First-principles data

In3Ga3AlP7 in R3m, point defect Cd_In (site 3 of 3), 1-in-9 replacement by DFT (LDA) (remark: doubtful: it includes the strain energy of another functional's geometry) => substitutional energy 0.9 eV